CHGNet 0.3.0 (machine-learned potential) predicts that SnGeSi6 (Pm) has an atomic volume of 22.6 Å^3/atom.
DFT-PBEsol predicts that Ag1 La1 O1 S1 (No. 129) (remark: without LO-TO splitting) has a top zone-centre optical mode of 453 1/cm.
HISS gives Ni3 Sn1 (No. 139) (-3% biaxial strain in the (110) plane) a density of states N(E) averaged over approximately E_F ± 0.2 eV of 0.344 states/eV per atom, a mean carrier speed at the Fermi energy of 7.934 10⁵ m/s, an E(ε) − E(0) of 16.74 meV per atom and a mean in-plane stress σ_∥ (positive = tensile) of -6.234 GPa.
AM05 gives Lu2AsTe (R-3m) an atomic volume of 24.3 Å^3/atom.
r2SCAN+D4 predicts that Au1 K1 S1 (No. 63) (remark: doubtful: it includes the strain energy of another functional's geometry) has a ΔH_f of -0.88 eV per atom.
DFT-PBEsol gives Ge1 Mo2 Si3 (No. 8) a B_0 of 209 GPa.
SevenNet-0 (machine-learned potential) predicts that Al1 La1 O3 (No. 74) has a maximum phonon frequency at Γ (simulation cell) of 727.3 1/cm.
DFT-r2SCAN gives Cd2 Hg1 Se4 Zn1 (No. 8) (-0.8% biaxial strain in the (001) plane) an E(ε) − E(0) of 0.694 meV per atom and a mean in-plane stress σ_∥ (positive = tensile) of -0.510 GPa.
DFT (LDA) predicts that Ba1 In2 Se2 Te2 (No. 5) has a calculated electronic band gap of 1.17 eV.
DFT-PBEsol predicts that Ir4 P4 S1 Te3 (No. 146) (-3% biaxial strain in the (0001) plane) (remark: without LO-TO splitting) has a top zone-centre optical mode of 433 1/cm.
RPA@r2SCAN predicts that O1 Sr1 (No. 194) (started as P63/mmc) has a total energy with respect to the NaCl-type structure of 95.93 meV per atom.
sX-LDA predicts that S5 Se1 Sn2 Zr1 (No. 156) has a calculated E_g^dir of 1.649 eV and a hole effective mass (harmonic mean over directions) of 0.638 m_e.